Task: estimate the SevenNet-0 (machine-learned potential) result for Nb2RuCu (Cmmm, no. 65).
Answer: formation energy 0.04 eV per atom

Q: What does DFT-PBEsol give for In2SiO (R-3m, no. 166)?
A: The formation energy is -0.36 eV per atom.

Task: estimate the RPA@r²SCAN result for Ca3ZnO4 (I4/mmm).
Answer: formation energy -2.79 eV per atom

Q: What does DFT (r2SCAN) give for HfVWSi6 (Fmm2, no. 42)?
A: The formation energy is -0.29 eV per atom.

Task: estimate the DFT (LDA) result for MgGePAs (I212121).
Answer: formation energy -0.26 eV per atom

Task: estimate the DFT (r2SCAN) result for Ge5SSe2Te2 (Cm, no. 8).
Answer: formation energy -0.11 eV per atom

Q: What does hybrid DFT (HSE06) give for Ti3MoSi2 (Cmmm, no. 65)?
A: The formation energy is -0.60 eV per atom.

Q: What does DFT (r2SCAN) give for Ga2AlSb3 (C2221, no. 20)?
A: The formation energy is -0.24 eV per atom.

Q: What does DFT (LDA) give for Pb4Zn2S3Se3 (P3m1)?
A: The formation energy is -0.43 eV per atom.

Q: What does DFT (r2SCAN) give for YScTe (P4/nmm)?
A: The formation energy is -1.03 eV per atom.

Task: estimate the hybrid DFT (HSE06) result for HfVCN (Pmn21) (remark: doubtful: it includes the strain energy of another functional's geometry).
Answer: formation energy -0.80 eV per atom

Q: What does hybrid DFT (HSE06) give for Sc3N2 (P-3m1)?
A: The formation energy is -1.69 eV per atom.